r²SCAN+SOC predicts that AgAuGa4In2La2 (space group C2) (-1.6% isotropic strain within the (001) plane) has a near-Fermi-level density of states (DOS, window half-width ≈ 0.2 eV) of 0.295 states/eV per atom.

HSE06 hybrid DFT gives NbPdAl (space group P63/mmc) (on the lattice of NbPdGa) a near-Fermi-level density of states (DOS, window half-width ≈ 0.2 eV) of 0.576 states/eV per atom.

HSE12s+SOC predicts that intermetallic Zr2Pt3Al (space group R-3m) has a near-Fermi-level density of states (DOS, window half-width ≈ 0.2 eV) of 0.673 states/eV per atom.

MS-PBEl predicts that intermetallic La2GaSn (space group Amm2) (constrained to the Sr2GaSn lattice) has a near-Fermi-level density of states (DOS, window half-width ≈ 0.2 eV) of 1.009 states/eV per atom and a Fermi velocity averaged over the Fermi surface of 2.412 10⁵ m/s.